PBEsol predicts that BeCdSe2 (No. 31) (remark: without LO-TO splitting) has a highest-frequency Γ mode without LO–TO splitting of 517 cm^-1.
PBEsol predicts that ScAgTe2O8 (No. 65) (remark: without LO-TO splitting) has a highest-frequency Γ mode without LO–TO splitting of 674 cm^-1.
SevenNet-0 (machine-learned potential) predicts that VMo8 (I4/mmm) (remark: without LO-TO splitting) has a highest-frequency Γ mode without LO–TO splitting of 187 cm^-1.
PBEsol gives Fr2ThI6 (P-3m1) (remark: without LO-TO splitting) a highest-frequency Γ mode without LO–TO splitting of 149 cm^-1.
PET-OMat-S (machine-learned potential) predicts that Rb2AgCoCl6 (No. 164) (remark: without LO-TO splitting) has a highest-frequency Γ mode without LO–TO splitting of 311 cm^-1.
MACE-MPA-0 (machine-learned potential) predicts that tetragonal scheelite LuNbO4 (remark: without LO-TO splitting) has a highest-frequency Γ mode without LO–TO splitting of 774 cm^-1.
PBEsol gives Y2Sc5N7 (No. 12) (remark: without LO-TO splitting) a highest-frequency Γ mode without LO–TO splitting of 606 cm^-1.
rVV10 predicts that Zr2VSe6 (No. 148) (remark: without LO-TO splitting) has a highest-frequency Γ mode without LO–TO splitting of 245 cm^-1.